Simulation summary

When ZrSn4S10 in P-3m1, #164 ((0001) plane strained biaxially by +1.6%) is calculated with PBE+D3(BJ), the total energy per atom referenced to zero strain is 5.045 meV atom⁻¹ and the mean in-plane stress (negative in compression) is 2.261 GPa.

We ran PET-OMAD-S+D3(BJ) (machine-learned potential) on YInAl2O6 in R32, #155 ((0001) plane strained biaxially by -3%) and found that its total energy per atom referenced to zero strain is 28.99 meV atom⁻¹ and its mean in-plane stress (negative in compression) is -16.48 GPa.

When ordered In0.5Ga0.5Te in P-6m2, #187 (biaxially strained by +1.6% in the (0001) plane, cell otherwise fixed) is calculated with PBEsol+D3, the total energy per atom referenced to zero strain is 4.290 meV atom⁻¹ and the mean in-plane stress (negative in compression) is 1.200 GPa.

When a nanosheet of AlCl3 (biaxially strained in plane by +1%) is calculated with PET-OMat-S (machine-learned potential), the total energy per atom referenced to zero strain is 1.288 meV atom⁻¹ and the average in-plane stress (tensile positive) is 0.514 N/m.

We ran DFT (PBE) on ordered AlP0.5As0.5 in P-4m2, #115 (shear strain of +1.5% between the [001] and [110] directions) and found that its total energy per atom referenced to zero strain is 0.867 meV atom⁻¹ and its shear stress σs is 0.833 GPa.

We ran MACE-MPA-0 (machine-learned potential) on CoFe in Cm (+0.8% uniaxial strain along [100]) and found that its total energy per atom referenced to zero strain is 0.366 meV atom⁻¹ and its σ_uniaxial (tensile > 0) is 1.268 GPa.

We ran optB88-vdW on Al6AsP2Sb3 in Cm, #8 (-0.8% axial strain in the [001] direction) (remark: doubtful: it includes the strain energy of another functional's geometry) and found that its total energy per atom referenced to zero strain is 0.498 meV atom⁻¹.

We ran GFN1-xTB (tight binding) on GeSi5 in I-4m2 (-1% biaxial strain in the (110) plane) and found that its total energy per atom referenced to zero strain is 1.823 meV atom⁻¹ and its mean in-plane stress (negative in compression) is -1.322 GPa.

When GaAsP2Se6 in P21, #4 ((100) plane strained biaxially by +2%) is calculated with DFT (PBEsol), the total energy per atom referenced to zero strain is 1.743 meV atom⁻¹ and the mean in-plane stress (negative in compression) is 0.614 GPa.

When ScGeSe2I in I-4m2, #119 ((001) plane strained biaxially by -0.8%) is calculated with SevenNet-l3i5 (machine-learned potential), the total energy per atom referenced to zero strain is 0.794 meV atom⁻¹ and the mean in-plane stress (negative in compression) is -0.512 GPa.

When a nanosheet of BiSb3Se6 (biaxially strained in plane by +0.75%) is calculated with DFT (PBEsol), the total energy per atom referenced to zero strain is 0.826 meV atom⁻¹ and the average in-plane stress (tensile positive) is 0.652 N/m.

We ran DFT (PBEsol) on BaCa2Ti3O9 in Cmmm, #65 ((100) plane strained biaxially by +0.5%) and found that its total energy per atom referenced to zero strain is 0.540 meV atom⁻¹ and its mean in-plane stress (negative in compression) is 1.784 GPa.

When Ag2NiSn in Pm, #6 ((001) plane strained biaxially by +1.5%) is calculated with PET-OMat-S (machine-learned potential), the total energy per atom referenced to zero strain is 2.510 meV atom⁻¹ and the mean in-plane stress (negative in compression) is 1.546 GPa.

We ran Vashishta (force field) on 2H-SiC (+1% axial strain in the [0001] direction) and found that its total energy per atom referenced to zero strain is 0.947 meV atom⁻¹ and its σ_uniaxial (tensile > 0) is 2.955 GPa.

When Cs2ZnS2 in Ibam, #72 ((001) plane strained biaxially by +1.5%) is calculated with DFT (PBE), the total energy per atom referenced to zero strain is 1.746 meV atom⁻¹ and the mean in-plane stress (negative in compression) is 0.522 GPa.

When AlPO4 in I-4 (-2.25% biaxial strain in the (001) plane) is calculated with r2SCAN meta-GGA, the total energy per atom referenced to zero strain is 1.650 meV atom⁻¹ and the mean in-plane stress (negative in compression) is -0.772 GPa.